Task: estimate the HSE06 result for La6O12W (R-3).
Answer: magnetic moment 0.00 μB per atom

Q: What does r2SCAN+U give for NiO6TeTi (P-31c)?
A: The magnetic moment is 0.00 μB per atom.

Task: estimate the r2SCAN+rVV10 result for AgBi (P6_3/mmc).
Answer: magnetic moment 0.00 μB per atom

Q: What does r2SCAN+U give for Cr3Fe3Li4O16Sb2 (Cm) (remark: the magnetic order is undecided)?
A: The magnetic moment is 0.29 μB per atom.